YCd2AsO6 (R3) by r2SCAN+D3(BJ) (remark: without LO-TO splitting) → top zone-centre optical mode 751 cm-1
ZnPdPtHf (I-4m2, tetragonal) by HSE06 (remark: without LO-TO splitting) → top zone-centre optical mode 187 cm-1
InAg4Y3S8 (C2/m, monoclinic) by MACE-MPA-0 (machine-learned potential) (remark: without LO-TO splitting) → top zone-centre optical mode 347 cm-1
CoTiGe (P-62m, hexagonal), uniaxially strained by -2.4% along [11-20] by r²SCAN (remark: without LO-TO splitting) → top zone-centre optical mode 326 cm-1
ordered InP0.4As0.4Sb0.2 (Cm, monoclinic), +1.6% strain along [100], no Poisson relaxation by PBEsol (remark: without LO-TO splitting) → top zone-centre optical mode 303 cm-1
Al3In2N3P2 (R3m, rhombohedral), fixed Ga2Al3N3P2 cell by PET-OMAD-S (machine-learned potential) (remark: without LO-TO splitting) → top zone-centre optical mode 788 cm-1
B2 GaCo, uniaxially strained by +1% along [001] by r²SCAN (remark: without LO-TO splitting) → top zone-centre optical mode 246 cm-1
PtSi4C4Sn (P3m1, trigonal), +1.5% equibiaxial strain in (11-20), other strain components zero by r²SCAN (remark: without LO-TO splitting) → top zone-centre optical mode 876 cm-1
LuSbO4 (P2/c, monoclinic) by MACE-MPA-0 (machine-learned potential) (remark: without LO-TO splitting) → top zone-centre optical mode 709 cm-1
ordered Ba0.5Sr1.5CoPdN (Fmmm, orthorhombic), +1% equibiaxial strain in (010) by r²SCAN (remark: without LO-TO splitting) → top zone-centre optical mode 788 cm-1
MgCd2O3 (P-3m1) by PET-OMAD-S (machine-learned potential) (remark: without LO-TO splitting) → top zone-centre optical mode 490 cm-1
BiAsSe (C2/m, monoclinic), at a pressure of 0.5 GPa by LDA (remark: without LO-TO splitting) → top zone-centre optical mode 208 cm-1